Computed values

clean NiSi(010) surface (indexed in Pnma with b as the shortest axis), C atom (in CF2; bonded to 2 F, and to 2 Si of the surface) of reacted CF3 (split into CF2 (on Si) and F (on Si)), adsorption density 0.89 nm⁻² | RPBE ΔSCF on r2SCAN+rVV10 geometries (remark: not checked against measurements; the thin slab distorts; the surface is metastable, as it has a lower form; other products may be lower) | XPS chemical shift of C 1s vs. C bonded to 4 H in CH4(g) (adsorbate-free surface work function added): 0.53 eV
hexagonal GaN, Au interstitial defect, most stable geometry for each charge state | DD-r2SCAN (remark: not checked against measurements) | (+2/+1) double donor level above the valence band: 0.30 eV | pressure dependence of the (+2/+1) level above EV, d(ET − EV)/dP: -10 meV/GPa | d[EC − ε(+2/+1)]/dP: 48 meV/GPa
gas-phase reaction Al(dmap)(CH3)2 → Al(CH3N(CH2)CH2CH(CH3)O)(CH3) + CH4, dmap: 1-dimethylamino-2-propoxide | RPBE//PBE0-D3(BJ) (remark: the same calculation in ωB97M-V missed its lab check on main-group barriers) | single-step activation enthalpy at 298 K: 211.7 kJ mol⁻¹
gas-phase dissociative ionization e⁻ + BMe(OH) → BMe + OH⁺ + 2 e⁻ | CCSD(T)//ωB97X-D3(BJ) (remark: not checked against measurements) | thermodynamic threshold energy at 0 K: 17.98 eV
reaction MoHCp(CO)* → MoH(Cp)* + CO* on Mo(110) | optB88-vdW//rev-vdW-DF2 (remark: the same calculation in rev-vdW-DF2 missed its lab check; only an estimate, as no saddle converged; further bonds break past the saddle) | reaction barrier measured from the adsorbed reactant: 0.91 eV
pristine W(110), reaction Hf(NEtMe)4 → Hf(NEtMe)3* + NEtMe* (Hf(NEtMe)4 = tetrakis(ethylmethylamido)hafnium) at a full inhibitor layer of bis(dimethylamino)dimethylsilane (bound by SiMe2(NMe2)2 → SiC4H12N* + C2H6N*; 1.3 per nm²), cell footprint 1.48 nm² | optB88-vdW//r2SCAN+rVV10 (remark: not checked against measurements; the inhibitors move aside, over an unknown barrier) | energy of the adsorbed products relative to the separated reactants: 1.39 eV
A15 Zr3Au, geometry optimized at the r²SCAN level | PBEsol + Boltzmann transport with a constant mean free path (remark: the same calculation in r2SCAN missed its lab check; the mean Hall coefficient's sign depends on the scattering that is assumed) | ordinary low-field Hall coefficient RH at 295 K (negative for electrons): 0.767 ×10⁻¹⁰ m³/C
Nb_W in free-standing monolayer 2H-WTe2 | r2SCAN+rVV10 (remark: depends on the cell's size; not checked against measurements) | E_f (q = 0) relative to bcc Nb and bcc W: -1.27 eV